Calculated properties

- ZnGePSb in #8: SG4 DOS within ~0.4 eV of EF 0.082 states/eV per atom
- C2ZnN2S2 in #14: r²SCAN+D3(BJ) E_f 0.04 eV per atom
- Ga2AsSb in #8: r2SCAN unit cell dimension a 13.82 Å, lattice parameter b 4.175 Å, lattice constant c 7.233 Å, calculated density 5.435 g/cm³, mean distance to the closest neighbouring atom 2.507 Å, lattice parameter β (conventional cell) 100.0 °
- ZnCd2BeTe4 in #160, (0001) plane strained biaxially by +2%: MS0 strain energy Es 6.224 meV atom⁻¹, average in-plane stress (tensile positive) 1.647 GPa